compound	symmetry	case	expt.	theory	remark	result
PbSiSnSr2	No. 6	biaxially strained by +2.4% in the (010) plane	-	r2SCAN+SOC	-	density of electronic states g(E) within roughly 0.2 eV on either side of the Fermi level 0.420 states/eV per atom; E_strained − E_unstrained 9.346 meV atom⁻¹; average in-plane normal stress (+ tensile, − compressive) 1.811 GPa
hexagonal SnTi3	-	-	-	TM	doubtful: it includes the strain energy of another functional's geometry	E_form -0.41 eV/atom
ordered In0.75Al0.25As0.75Sb0.25	No. 25	under 1 GPa pressure	-	r2SCAN meta-GGA	without LO-TO splitting	highest phonon wavenumber at q = 0 (without LO–TO splitting) 343 1/cm
AsI6Li2Tl	No. 148	-	-	DFT-LDA	-	volume 33.5 A^3/atom
CsYSeTe	R3m	-	-	GW (G0W0@HSE06)	-	computed E_gap 2.88 eV
GeO2	I41/amd	-	GeO2 (rutile, P42/mnm): bulk modulus = 258 GPa (K' fixed at 7)	r2SCAN meta-GGA	-	bulk modulus K 200 GPa
hexagonal Al4C4Si	-	+3% [1-100] uniaxial strain, lateral dimensions fixed	-	PET-OMat-S+D3(BJ) (machine-learned potential)	without LO-TO splitting	highest phonon wavenumber at q = 0 (without LO–TO splitting) 872 1/cm
ordered CoSbTe0.25Se0.75	No. 146	-	-	revPBE0	-	computed E_gap 1.93 eV